First-principles data

surface reaction between RhCl₃* and AlH₂* giving AlH₂Cl* and RhCl₂* on rhodium (111) by optB88-vdW//rev-vdW-DF2 (remark: the same calculation in rev-vdW-DF2 missed its lab check; a bond is so stretched that an adsorbate may be little more than its pieces; only an estimate, as no saddle converged) -> activation barrier from reactants adsorbed at infinite separation 0.08 eV
the reaction Mo(PhEt)* + O* → Mo(cyclo[C(CHCH3)CHCHCHCHCH])* + OH* on Mo(111), PhEt: ethylbenzene by RPBE//rev-vdW-DF2 -> activation barrier from reactants adsorbed at infinite separation 1.06 eV